Simulation summary

Task: estimate the EAM (force field) result for CuAuPd6 [P4/mmm] (+1.2% uniaxial strain along [001]).
Answer: volume 15 Å³ per atom

Q: What does DFT (LDA) give for Cd2SrAs2 [P-3m1] (+1.6% uniaxial strain along [0001], other dimensions held)?
A: The energy relative to the unstrained cell is 1.841 meV/atom and the uniaxial stress, positive in tension is 1.494 GPa.

Task: estimate the DFT (r2SCAN) result for AlZn3Ba4 [Pmm2] (+2.25% shear strain between [100] and [001]).
Answer: density of states within about 0.2 eV of the Fermi level 0.707 states/eV per atom, energy relative to the unstrained cell 0.321 meV/atom and shear stress 0.157 GPa

Q: What does hybrid DFT (HSE06) give for Mo2TaTe6 [P-6m2] (remark: doubtful: it includes the strain energy of another functional's geometry)?
A: The formation energy is -0.4 eV per atom.

Q: What does hybrid DFT (HSE06) give for NbBiCa2O6 [C2/m] (-3% uniaxial strain along [010])?
A: The lattice constant a is 9.900 Å, the lattice constant b is 5.674 Å, the lattice constant c is 5.814 Å, the density is 5.808 g/cm³, the mean distance to the nearest neighbour is 2.086 Å and the shortest distance from Ca to its first shell of neighbours is 2.354 Å.

Q: What does DFT (r2SCAN) give for AuAlMn2 [P4/mmm]?
A: The net magnetic moment is 1.7 μB per atom.

Task: estimate the PET-OMat-S (machine-learned potential) result for RhCrTi2 [P4/mmm].
Answer: bulk modulus 165 GPa

Task: estimate the DFT (r2SCAN) result for Sn2Ag5Cu5 [Pmmm] (on the lattice of Ag5Pd5Sn2).
Answer: mean distance to the nearest neighbour 2.762 Å and mean distance from the Cu site to its 12 nearest neighbours 2.802 Å